Formula  System  Functional  Mean length of its Al–N bonds with the surface prior to the kick [Å]  Atoms-in-molecules (AIM) charge on the kicked Al before the impulse [e]  Mean Bader charge on the bonded N neighbors before the kick [e]
AlN(10-10) with F on all top-layer Al sites and H on all top-layer N sites, one atom per site  recoil ejection of Al from the surface, Al atom 2.45 Å below the topmost atom, with 4 Al-N bonds to the surface, recoil along the outward surface normal, 0.93 nm² cell, 0 K  r2SCAN  1.88  2.40  -2.23